Computed values

At the HSE06 + transition-state theory with r²SCAN prefactors level, an O vacancy holding two H in amorphous In-Ga-Zn oxide (In:Ga:Zn = 3:1:1) (mean over sites) (remark: a learned potential made the glass; not checked against measurements) shows a log10 k, k in s⁻¹, for the lowest-barrier conversion of two H on metals into one H on metal and one hydroxyl, charge state 0, 100 °C of -3.2, a log10 k, k in s⁻¹, for the lowest-barrier conversion of two H on metals into one H on metal and one hydroxyl, charge state 0, 250 °C of 1.6 and a log10 k, k in s⁻¹, for the lowest-barrier conversion of two H on metals into one H on metal and one hydroxyl, charge state 0, 400 °C of 4.3. At the LDA level, rutile-structured TiO2 with Ti-site co-substitution of 4 Mg and 8 Ta per 12-f.u. supercell (lowest arrangement found, stress-free, space group P42/mnm, the ideal rutile cell's axes a ≤ b, single domain at 0 K and fixed strain) (remark: the same calculation in r2SCAN+rVV10 missed its lab check; undoped rutile TiO2 comes out much too soft) shows a ΔD/(ε0 ΔE) along c between E = ±1 MV/cm of 30.2, a field-induced polarization at 1 MV/cm along the c axis of 2.58 μC/cm² and an energy-storage density W at E = 1 MV/cm (E ∥ c) of 1.29 J/cm³. At the r²SCAN+rVV10 level, the reaction Ti-O + NH3 → Ti-NH2 + H-O of one molecule with one Ti-O bond in TiO2 (amorphous) (lowest value found among bonds of this type) (remark: barely checked against measurements; a learned potential made the glass; probably about 0.2 eV too low, to judge by coupled cluster on molecules; the search is unsure in glasses with a metal; the attacked bond doesn't fully break) shows an ETS (vs. free gas + empty glass) of 0.48 eV. According to a collision-limit estimate on r²SCAN-D4//PBE0-D3(BJ), the gas-phase reaction Rh(EtCp)(cod) → Rh(cod) + EtCp (cod: 1,5-cyclooctadiene) (remark: not checked against measurements) has a log₁₀ of the upper-bound high-pressure-limit rate coefficient in s⁻¹ at 200 °C of -20.3, a log₁₀ of the upper-bound high-pressure-limit rate coefficient in s⁻¹ at 300 °C of -13.0 and a log₁₀ of the upper-bound high-pressure-limit rate coefficient in s⁻¹ at 400 °C of -7.9. According to r²SCAN+rVV10, the band of the Si-O stretch of OH bonded to Si (mixed with the motion of the slab's own bonds; the higher in wavenumber of 2 such; one mode per cell) at the reacting site after the step Hf-O-H* + ZrCl4 → Hf-O-ZrCl3* + HCl (earlier: HfCl4 binds at O-H and loses Cl as HCl, then H2O replaces the grafted group's Cl with OH, releasing HCl (three times)) on α-cristobalite SiO2(101) with a single-silanol density of 4.9 nm⁻² (slab model with a cell area of 1.6 nm²) (remark: the product may have lower forms) has a d_avg of the bonds involved in the stretching mode of 1.616 Å, a longitudinal Cartesian force constant between the bonded atoms of 28.9 eV/Å² and a relative contribution of the named vibration to the band of 59 %. At the r²SCAN+rVV10 level, an F atom (bonded to Si, and to In of the surface) of intact adsorbed SiF4 on bare a-InGaZnO4 (adsorbate coverage of 0.86 per nm²) (remark: one small patch, and a learned potential made the glass) shows a bond length d(F-Si) of 1.74 Å, an interatomic distance of the F-In bond (adsorbate to substrate) of 2.30 Å and a vertical distance above the highest heavy atom of the adsorbate-free surface of -0.2 Å. At the PBE0-D4//rev-vdW-DF2 level, the sublimation Cu2(iPr-guan)2(s) → Cu2(iPr-guan)2(g) (molecular crystal, space group C2221, 2 formula units per primitive cell) (remark: the same calculation in rev-vdW-DF2 missed its lab check on differences between like compounds) shows a sublimation energy excluding zero-point and thermal contributions of 112.5 kJ mol⁻¹, a ΔH_subl at T = 298 K of 109.0 kJ mol⁻¹ and a D4 dispersion correction to the static sublimation energy of 135.3 kJ mol⁻¹. According to r²SCAN+rVV10, Ca-doped m-ZrO2 (P21/c), 3.12 cat% Ca, with 1.56% compensating O vacancies (epitaxial constraint: polar phase (001), biaxial strain +2%, orientation of lowest energy for this phase, 1 SQS, Zr31CaO63) has a mean Ca charge state from Bader partitioning, positive for electron loss of 1.57 e, a mean Zr charge state from Bader partitioning, positive for electron loss of 2.68 e and a mean O charge state from Bader partitioning, positive for electron loss of -1.34 e. According to DLPNO-CCSD(T)/CBS//B3LYP-D4 plus ωB97M-V/SMD solvation, the aqueous exchange reaction with reactants H3PO4 + V(O)(OH)2(OV(O)(OH)2) and products V(O)(OH)2(OP(O)(OH)2) + V(O)(OH)3 (undissociated solutes at 1 mol L⁻¹ in pure water, no explicit solvent molecules) (remark: checked against only a few measurements; a large T1 diagnostic) has a Gibbs free energy of reaction at 25 °C of 5.7 kJ mol⁻¹. According to vdW-DF2, AlEt3 adsorbed on Ru(0001), with a quarter layer of O in hcp hollows (2×2) (intact molecule, surface coverage 0.99 nm^-2) has a d_min(Al_ads-O_surf) of 1.93 Å. At the HSE06 (partly with r²SCAN force constants) + T-matrix and Boltzmann transport level, Se substituting for C (Se_C) in 4H-SiC (4H structure, h site of the C sublattice, defect charge +2, 1 × 10^20 defects per cm³, scattering by free carriers omitted, mean over directions) (remark: the same calculation in r2SCAN missed its lab check on dopants that give free carriers; the defect's scattering is probably a little low) shows a κL (300 K, defect IFC perturbation only) of 336 W/(m K). At the RPBE ΔSCF on r²SCAN+rVV10 geometries level, a surface Al atom (bonded to 6 Ru and 3 Al, and to 2 C and Co of the adsorbate; 0.2 Å below the adsorbate-free surface's top heavy atom) beside intact adsorbed dicobalt hexacarbonyl tert-butylacetylene on bare RuAl (110) substrate (adsorbate coverage of 1.00 per nm²) (remark: its lab check passed, but had no case like this; its calibration, in a metal, may not carry over; at best metastable, as a reacted form is lower) shows an Al 2p3/2 core-level binding energy (CLBE, Fermi-level reference, aligned to one measured peak) of 72.37 eV. According to HSE06, Si substituting for Hf adjacent to an O self-interstitial (Si_Hf–O_i) in monoclinic HfO2 in P2_1/c, monoclinic (charge +1, spin 1/2, about C1 symmetry, nucleus: O with 3 Hf at 2.04 to 2.10 Å, 2.51 Å from the atom with the most spin) has a ¹⁷O principal hyperfine coupling constant (smallest in magnitude) of 0.94 MHz, an intermediate-magnitude principal value of the ¹⁷O hyperfine tensor of 1.39 MHz, a ¹⁷O principal hyperfine coupling constant (largest in magnitude) of -10.9 MHz and a core-polarisation term of the isotropic ¹⁷O HFCC of 2.96 MHz. According to r2SCAN, C substituting for Si adjacent to the H interstitial (C_Si–H_i) in β-Si3N4 (charge -1, Cs symmetry, atom: the defect's H, with 1 C as neighbours) (remark: the defect has a further local mode, which wasn't calculated) has a largest eigenvalue of the on-site force-constant matrix (all other atoms held fixed) of 31.4 eV/Å², a middle eigenvalue of the on-site force-constant matrix with all other atoms held fixed of 7.17 eV/Å², a lowest eigenvalue of the single-atom Hessian (all other atoms frozen) of 6.76 eV/Å² and a harmonic ZPE(H) − ZPE(D) of 100 meV. According to HSE06, TlAuLi2 in F-43m, cubic (geometry optimized at the r²SCAN level) (remark: the lattice has imaginary phonons at 295 K in one or more functionals) has a Fermi velocity averaged over the Fermi surface of 12.2 ×10⁵ m/s. At the r²SCAN on r²SCAN+rVV10 geometries level, a C atom (in C6H6Mo; bonded to H, 2 C and Mo; one of 6 alike) of reacted Mo(C6H6)2 (split into C6H6Mo (on Mo and O) and C6H6 (with no bond to the surface)) on Mo(110) with half a monolayer of O adsorbed at three-fold hollows in a (2×1) pattern (adsorbate coverage of 0.89 per nm²) (remark: other products may be lower) shows a ground-state Bader charge of C of -0.14 e, a Bader charge on C in the core-hole state, including the charge of the hole of -1.28 e, a Bader electron gain ΔN of the adsorbate in response to core ionization (overestimates the transferred charge) of 0.85 and a peak-to-peak variation of the initial-state carbon 1s shift among like atoms of 0.26 eV.